Computed values

With r2SCAN+rVV10, we obtain for the ligand transfer F* + SiHCl(CH3)2 → H* + SiFCl(CH3)2, which hands H to a top Hf atom (originally bonded to 5 F and 1 O) on amorphous HfO$_2$ surface with an F coverage of 6.7 nm⁻² (simulation cell with a 1.19 nm² cross-section parallel to the surface) (remark: one patch of a glass that a learned potential made; the surface is metastable, as it has a lower form) a d_H-Hf (new bond, product) of 1.82 Å.